Simulation summary

Calculations on an adatom of Mg on free-standing monolayer 2H-MoTe2 with rev-vdW-DF2 (remark: not checked against measurements) yield a binding energy of the free neutral atom to the sheet (positive if bound) of 0.30 eV.
With r2SCAN+rVV10, we obtain for In adatom on a freestanding GaSe monolayer (remark: not checked against measurements) a binding energy of the free neutral atom to the sheet (positive if bound) of 0.83 eV.